Simulation summary

Q: What does DFT-r2SCAN give for an additional tungsten atom in the amorphous GeSe matrix (charge state +3, averaged over the lowest-energy site in each cell) (remark: this method missed its lab check; a learned potential made the glass)?
A: The shortest interatomic distance from W is 2.50 Å.

Task: estimate the DFT-r2SCAN result for an additional tungsten atom in the amorphous HfO2 matrix (charge state +6, averaged over the lowest-energy site in each cell) (remark: this method missed its lab check; a learned potential made the glass).
Answer: shortest interatomic distance from W 1.80 Å

Task: estimate the DFT-r2SCAN result for an additional tungsten atom in the amorphous Zr2Al2O7 matrix (charge state 0, averaged over the lowest-energy site in each cell) (remark: this method missed its lab check; a learned potential made the glass; an electronic state is unsure).
Answer: shortest interatomic distance from W 1.96 Å